| formula | space group | functional | lowest zone-center optical phonon frequency (negative if imaginary) [cm-1] |
|---|---|---|---|
| BiCsS2 | #166 | DFT (r2SCAN) | 36.94 |
| SrBaKRbBr6 | #146 | PET-OMAD-S+D3(BJ) (machine-learned potential) | 35.94 |
| SrMgPdZn | R3m | hybrid DFT (HSE06) | 72.69 |
| Cu3PSe4 (copper selenophosphate) | #215 | PET-MAD-S 1.6 (machine-learned potential) | 70.25 |